Calculated properties

NiZrMg₂ (space group Cmcm); r²SCAN; E_f: -0.23 eV per atom
Al₇Ta₄Zr₂ (space group R3̄m); r²SCAN; G: 99 GPa; E-modulus: 242 GPa
GaBeAsTe (space group Pmn2₁); HSE06; computed min. direct gap: 2.30 eV; computed band-gap energy (incl. SOC): 2.01 eV
Nb₄Ba₃CsO₁₃ (space group P4/mmm); r²SCAN; E_f: -3.08 eV per atom
CuGe₂N₃ (0 1 0) surface (space group Cmc2₁); r²SCAN; E_surf: 1.49 J/m²
AcCu3O4 (space group Pm-3n); r²SCAN; E_f: -1.51 eV per atom
indium oxyfluoride (InOF) (space group P6₃mc); r2SCAN+rVV10; theoretical density: 6.88 g/cc; energy relative to competing phases: 116 meV/atom; energy of cohesion: 4.37 eV per atom; vs lab value: InOF (Fddd): density = 6.6 g/cm³
OsTi₂ (1 0 3) surface (space group I4/mmm); r²SCAN; E_surf: 2.49 J/m²
Ta₃Sn₃Ga₄S₂₀ (0 0 1) surface (space group P1); r²SCAN (remark: may be polar); E_surf: 0.13 J/m²
MgCs₂Te₂ (space group P4₂/mcm); G₀W₀@r2SCAN; computed difference between the direct and fundamental G0W0 band gaps without excitonic effects: 0.00 eV
HfTmN₂ (101̄7) surface (space group R3̄m); r²SCAN; vacuum work function: 2.72 eV
NbFeSn (space group Pnma); r²SCAN; maximum on-site magnetic moment: 2.66 Bohr magnetons; volume magnetization μ0M: 0.00 T; magnitude of the spin polarisation P at the Fermi energy: 0.00 %; energy of the lowest non-ferromagnetic order relative to the ferromagnetic state: -93 meV per magnetic atom